* otherwise H-passivated Si(001)-2×1 surface with rebonded SB steps, reaction Ge2H6(g) → GeH3* + GeH3* (dissociative adsorption) at the two atoms of the upper terrace's last dimer (bare Si and bare Si), lateral cell area of 4.73 nm²: HSE06-D3(BJ)//r²SCAN+rVV10 with a ωB97M-V cluster correction (remark: r2SCAN+rVV10 missed its lab check on barriers) ΔE‡ (from the adsorbed state) 0.76 eV, apparent activation energy (TS relative to the separated reactants) 0.27 eV, overall kinetic barrier (largest cumulative energy climb between any state and a later one) 0.76 eV
* α-cristobalite SiO2(101) surface with 4.9 single silanols/nm², etch step (*O)3HfF + HF(g) → (*O)2HfF2···*OH (HF adding across the Hf-O back bond; Hf in place of the reacting Si atom), 1.63 nm² slab model: RPBE//r²SCAN+rVV10 (remark: r2SCAN+rVV10 missed its lab check on barriers; a lower path may exist) barrier height ΔE‡ above the adsorbed pre-reaction complex 0.32 eV, E(TS) − E(separated reactants) -0.04 eV, reverse barrier 0.36 eV
* a-Si3N4 slab terminated by NH2 (4.3 nm⁻²) and NH (4.3 nm⁻²), reaction EtSH → SEt* + H* (by S-H scission, opening one of the surface's Si-N bonds; EtSH = ethanethiol), slab cell with a surface area of 1.16 nm²: optB88-vdW//r²SCAN+rVV10 (remark: r2SCAN+rVV10 missed its lab check on barriers; its edge-sharing tetrahedra may be unusually reactive; one patch of a glass that a learned potential made; the slab has a lower form) barrier height measured from the adsorbed state 0.76 eV, apparent barrier (transition state vs. separated reactants) 0.02 eV
* bare tungsten(110), reaction Mo(C6H6)2 → C12H11Mo* + H* (by C-H scission) at a full inhibitor layer of (dimethylamino)trimethylsilane (bound by SiMe3(NMe2) → SiC5H14N* + ½ H2; 2.0 per nm²), less one molecule per cell,, slab cell with a surface area of 1.48 nm²: rev-vdW-DF2//r²SCAN+rVV10 (remark: not checked against measurements) barrier height measured from the adsorbed state 0.07 eV
* Zn2SiO4 in non-crystalline form, reaction Zn-O + H2O → Zn-OH + H-O of one molecule with one Zn-O bond, for a single typical 1.9 Å bond, target Zn 4-fold coordinated by O, leaving O attached to 1 Si and 2 Zn at 113° and 119° to the bond: rev-vdW-DF2 on r²SCAN+rVV10 geometries (remark: barely checked against measurements; a learned potential made the glass; other bonds change too; probably about 0.2 eV too low, to judge by coupled cluster on molecules; the search is unsure in glasses with a metal; includes the molecule's move from another atom, where it may react more easily; the attacked bond doesn't fully break; a higher saddle may lie on the way) activation energy Ea from the lowest-energy pre-reaction state at the bond 1.21 eV
* TiN(111) fully covered by NH groups sitting where the next N atoms would be, reaction N-H* + RuO4 → N-RuO3(OH)*, slab cell with a surface area of 0.93 nm²: r²SCAN+rVV10 (remark: this method missed its lab check on barriers; a structure isn't fully relaxed; includes a rearrangement of the surface) barrier height measured from the adsorbed state 0.67 eV
* Ge(110) surface covered with adsorbed hydrogen, reaction SnH4(g) + H* → SnH3* + H2(g) (exchange with a surface group; the two bonds swap partners) at a surface Ge atom, lateral cell area of 1.36 nm²: ωB97M-V//r²SCAN+rVV10 (remark: not checked against measurements) ΔE‡ (from the adsorbed state) 2.35 eV, apparent activation energy (TS relative to the separated reactants) 2.13 eV, overall kinetic barrier for reaction and desorption (largest cumulative climb between any state and a later one) 2.35 eV
* bare molybdenum(110), reaction CHO2* → H* + CO2 at a full inhibitor layer of HCOOH (bound by HCOOH → CHO2* + ½ H2; 7.2 per nm²), slab cell with a surface area of 1.54 nm²: optB88-vdW//r²SCAN+rVV10 (remark: r2SCAN+rVV10 missed its lab check on layers' densities and losses; a higher saddle may lie on the way) ΔE‡ 1.57 eV
* otherwise hydrogen-terminated GaN(0001) surface with one substitutional aluminum atom on the nearest same-sublattice top-layer site not bonded to the reaction site, reaction CH3* + H* → CH4(g) (recombinative desorption) at two neighbouring top atoms (Ga-CH3 and Ga-H), 75% H coverage of the top-layer atoms, lateral cell area 1.05 nm²: RPBE//r²SCAN+rVV10 (remark: r2SCAN+rVV10 missed its lab check on barriers) E_act 2.35 eV, reverse barrier from the adsorbed products 0.69 eV
* bare C54-TiSi2(001), reaction HfCp(NMe2)3 → Hf(C5H5)(NMe2)2* + NMe2* (HfCp(NMe2)3 = (cyclopentadienyl)tris(dimethylamido)hafnium), 1.57 nm² cell: rev-vdW-DF2//r²SCAN+rVV10 (remark: r2SCAN+rVV10 missed its lab check on barriers; a higher saddle may lie on the way; other bonds change too; the adsorbed molecule has a nearly broken bond; the slab has a lower form) barrier height measured from the adsorbed state 0.00 eV
* hydroxylated monoclinic ZrO2(-111) facet bearing 4.5 bridging OH groups per square nanometer, reaction O-H* + HfCp(NMe2)3 → O-Hf(C5H5)(NMe2)2* + HNMe2 (HfCp(NMe2)3 = (cyclopentadienyl)tris(dimethylamido)hafnium), slab cell with a surface area of 1.33 nm²: rev-vdW-DF2//r²SCAN+rVV10 (remark: r2SCAN+rVV10 missed its lab check on barriers; a lower, reacted state exists; includes a rearrangement of the surface) barrier height measured from the adsorbed state 0.05 eV
* Si-rich a-SiN:H with 13 at.% H (Si52N56H16 model), reaction Si-N + H2O → Si-OH + H-N of one molecule with one Si-N bond, average of 3 typical bonds: rev-vdW-DF2 on r²SCAN+rVV10 geometries (remark: barely checked against measurements; the glass is a bond-switching model; probably about 0.2 eV too low, to judge by coupled cluster on molecules; many such bonds gave no path; at some sites the attacked bond doesn't fully break; at some sites it includes the molecule's move from another atom, where it may react more easily) activation energy Ea from the lowest-energy pre-reaction state at the bond 1.84 eV
* bare ruthenium(0001), reaction CoCp2 → Co(C5H5)* + C5H5* (CoCp2 = bis(cyclopentadienyl)cobalt), slab cell with a surface area of 1.01 nm²: rev-vdW-DF2//r²SCAN+rVV10 (remark: r2SCAN+rVV10 missed its lab check on barriers; a higher saddle may lie on the way; an unconfirmed saddle) barrier height measured from the adsorbed state 0.63 eV, apparent barrier (transition state vs. separated reactants) -1.02 eV
* bare copper(111), reaction RuO4 → RuO4* (between the inhibitors) at a full inhibitor layer of butylphosphonic acid (bound by BuPO3H2 → PC4H10O3* + ½ H2; 5.4 per nm²), less one molecule per cell,, slab cell with a surface area of 1.48 nm²: optB88-vdW//r²SCAN+rVV10 (remark: not checked against measurements; the adsorbed precursor is ionized, so this holds only at about one per cell; the inhibitors move aside, over an unknown barrier; the reference layer relaxed to a lower form; the top may be a constrained point on the way into the layer) barrier height measured from the adsorbed state 0.76 eV
* bare platinum(111), reaction C5H14NSi* + H2 → SiMe3(NMe2) + H* at a full inhibitor layer of (dimethylamino)trimethylsilane (bound by SiMe3(NMe2) → SiC5H14N* + ½ H2; 1.8 per nm²), slab cell with a surface area of 1.67 nm²: r²SCAN+rVV10 (remark: this method missed its lab check on layers' densities and losses) barrier height measured from the adsorbed state 0.24 eV, apparent barrier (transition state vs. separated reactants) 0.18 eV, largest barrier from a minimum on the path itself 0.82 eV, reaction energy to the adsorbed products, relative to the separated reactants -0.58 eV, energy of the separated products relative to the separated reactants 0.71 eV, product desorption energy 1.29 eV
* hydroxylated m-HfO2(-111), OH_t = 2.3 nm⁻² and OH_br = 2.3 nm⁻² (t = terminal, br = bridging), reaction O-HfBr3* + H2O → O-HfBr2(OH)* + HBr (co-reactant's ligand exchange; following O-H* + HfBr4 → O-HfBr3* + HBr; the grafted Hf is bonded to two O and one OH of the surface), lateral cell area of 1.31 nm²: rev-vdW-DF2//r²SCAN+rVV10 (remark: r2SCAN+rVV10 missed its lab check on barriers; a higher saddle may lie on the way; a lower path may exist; other bonds change too; the barrier may be largely the molecule's release from another site) ΔE‡ (from the adsorbed state) 1.58 eV, apparent activation energy (TS relative to the separated reactants) 0.03 eV, reverse barrier from an intermediate 0.65 eV, overall kinetic barrier for reaction and desorption (largest cumulative climb between any state and a later one) 1.72 eV
* otherwise clean Si(001)-(2×1) with the first atom dimerised to one Ga atom, reaction H* + H* → H2(g) (recombinative desorption) at neighbouring atoms of two dimers in one row (Si-H and Si-H), lateral cell area of 2.36 nm²: HSE06-D3(BJ)//r²SCAN+rVV10 (remark: r2SCAN+rVV10 missed its lab check on barriers; a bare dimer is flat rather than buckled in some state) E_act 2.22 eV, reverse barrier from the adsorbed products 0.09 eV
* borophosphosilicate glass (BPSG) with 3 B and 2 P atoms per 14 Si atoms (Si28B6P4O75 cell), reaction P-O + H2O → P-OH + H-O of one molecule with one P-O bond, average of 3 typical bonds: PBE0-D3(BJ) on r²SCAN+rVV10 geometries (remark: barely checked against measurements; the glass is a bond-switching model; probably about 0.2 eV too low, to judge by coupled cluster on molecules; the H passes by way of another atom; includes the molecule's move from another atom, where it may react more easily; at some sites a higher saddle may lie on the way) activation energy Ea from the lowest-energy pre-reaction state at the bond 1.97 eV
* H-covered 4H-SiC(000-1) with bilayer steps, reaction H* + H* → H2(g) (recombinative desorption) at an atom of a step's edge and a top atom bonded to it (Si-H and C-H), 2.62 nm² cell: r²SCAN+rVV10 (remark: this method missed its lab check on barriers) E_act 3.41 eV, reverse barrier from the adsorbed products 0.55 eV
* Si0.5Ge0.5(100)-(2×1) slab with every dimer atom bonded to a single Cl, etch step (*Si)SiCl3 + *Ge-Cl → *Si-*Ge + SiCl4(g) (SiCl4 leaving, with a neighbour's Cl; once the site has reacted with 2 Cl2), A = 1.22 nm² per surface cell: rev-vdW-DF2//r²SCAN+rVV10 (remark: r2SCAN+rVV10 missed its lab check on barriers; includes the strain of a crowded layer; one random arrangement of the alloy) E_act 0.41 eV
* amorphous InGaZnO4 surface bearing 6.9 OH groups per nm², reaction O-H* + O-Mg(C5H5)* → (O)2Mg* + CpH (later ligand exchange; following O-H* + MgCp2 → O-Mg(C5H5)* + CpH; the grafted Mg is bonded to one O and one OH of the surface), lateral cell area of 1.16 nm²: rev-vdW-DF2//r²SCAN+rVV10 (remark: r2SCAN+rVV10 missed its lab check on barriers; may be largely strain; one patch of a glass that a learned potential made) E_act 0.46 eV, reverse barrier from the adsorbed products 0.33 eV, overall kinetic barrier for reaction and desorption (largest cumulative climb between any state and a later one) 0.87 eV
* hydrogenated amorphous silicon carbonitride (SiCN:H) with 21% H (modelled as Si46N32C26H28), reaction Si-C + NH3 → Si-NH2 + H-C of one molecule with one Si-C bond, at one 1.9 Å bond picked as typical, with the attacked Si bonded to 2 N and 2 C, and the leaving C to 2 H and 2 Si at angles of 107°, 110° and 112° to the bond: PBE0-D3(BJ) on r²SCAN+rVV10 geometries (remark: barely checked against measurements; the glass is a bond-switching model; other bonds change too; this glass's gap and easiest reactions may be those of defects; probably about 0.2 eV too low, to judge by coupled cluster on molecules; the highest of 2 saddles; includes the molecule's move from another atom, where it may react more easily; a higher saddle may lie on the way) activation energy Ea from the lowest-energy pre-reaction state at the bond 0.72 eV
* amorphous MoO3 with 4.1 OH per nm² (a model of molybdenum's native oxide), reaction O-H* + MoO2Cl2 → O-MoO2Cl* + HCl at a full inhibitor layer of aniline (bound by aniline + OH* → C6H6N* + H2O; 2.7 per nm²), less one molecule per cell,, 1.46 nm² cell: rev-vdW-DF2//r²SCAN+rVV10 (remark: not checked against measurements; a structure isn't fully relaxed; from a constrained structure, not a true saddle; one patch of a glass that a learned potential made) barrier height measured from the adsorbed state 0.85 eV
* otherwise bare InP(001)(2×4) mixed-dimer surface, reaction Cl* + H* → HCl(g) (recombinative desorption) at the two atoms of one dimer (In-Cl and P-H), lateral cell area of 2.77 nm²: r²SCAN+rVV10 (remark: this method missed its lab check on barriers; no saddle was found) E_act 1.59 eV
* otherwise H-covered Si(001)-2×1, reaction SiHCl3(g) → SiHCl2* + Cl* (dissociative adsorption; SiHCl2 goes to the P atom and Cl to the Si atom) at the two atoms of one dimer (bare Si and bare P), 2.36 nm² cell: rev-vdW-DF2//r²SCAN+rVV10 (remark: r2SCAN+rVV10 missed its lab check on barriers; the saddle covers only part of the step) ΔE‡ (from the adsorbed state) 0.54 eV, apparent activation energy (TS relative to the separated reactants) 0.17 eV, reverse barrier 0.90 eV, overall kinetic barrier (largest cumulative energy climb between any state and a later one) 0.54 eV
* otherwise H-covered In0.25Ga0.75N(0001), reaction Mg(C5H5)2(g) + NH2* → NH(MgC5H5)* + C5H6(g) (exchange with a surface group; the two bonds swap partners) at a surface Ga atom, H on three top atoms in four, a neighbouring Ga bears H, 1.11 nm² cell: r²SCAN+rVV10 (remark: not checked against measurements; a barrierless path may exist; a higher saddle may lie on the way; one random arrangement of the alloy; the saddle covers only a later part of the step) Ea from an intermediate 1.37 eV, apparent activation energy (TS relative to the separated reactants) -0.43 eV, reverse barrier from an intermediate 1.13 eV, overall kinetic barrier for reaction and desorption (largest cumulative climb between any state and a later one) 1.90 eV